First-principles data

compound, symmetry, system, theory, remark, DOS near EF (about ±0.4 eV) [states/eV per atom]
B2 MgLu, Pm-3m, "neutral Mg vacancy, 32-atom cell", DFT (PBEsol), -, 0.998
hexagonal Ta2NbN3, #174, "Nb_Ta^{0} (3-fold site), 36-atom host supercell", DFT (PBE), -, 0.124
orthorhombic W2Si3Ge, #38, -, DFT (LDA), -, 0.157
HfPtSe4, P-3m1, "Sb substituting for Se (next to 3 Pt), 25% Sb", r2SCAN+rVV10, -, 0.407
trigonal Ti2CN, #164, "Hf_Ti, dopant: Hf, 12.5%", DFT (PBE), -, 0.399
monoclinic Al10Ga2C3, #5, -, DFT (PBE), -, 0.193
trigonal TiTa3Al2C2, #156, "Vac_Ta^{0} (site 2 of 3), 32-atom host supercell", DFT (PBEsol), -, 0.351
trigonal TiMoN2, #156, -, DFT (PBEsol), -, 0.489
trigonal Co2NiSi6, #164, "Fe_Co, 1/8 substitution", DFT (LDA), -, 0.269
orthorhombic RuIrO4, #65, "Vac_O^{0} (next to 2 Ir and 1 Ru), -1.5% biaxial strain in the (100) plane ({110} in the parent tetragonal cell), 24-atom supercell", DFT (PBEsol), -, 0.526
rhombohedral RuCoAl4, #166, "Ge_Al (4-fold site), dopant: Ge, 6.25%", DFT (PBE), -, 0.532
cubic Cd4Se3S, #221, -, WC, doubtful, 0.163
rhombohedral Si2CGe, #160, "Ge_Si^{0} (next to 4 C), 32-atom host supercell", DFT (PBEsol), -, 0.205
tetragonal LaCu2Si2, #139, -, revPBE+D3(BJ), -, 0.261
trigonal HfNbAlC, #164, "B_C (next to 6 Nb), 1/8 substitution", DFT (LDA), -, 0.352
orthorhombic WMo7N8, #25, "P_N (site 3 of 4), dopant: P, 12.5%", WC, -, 0.441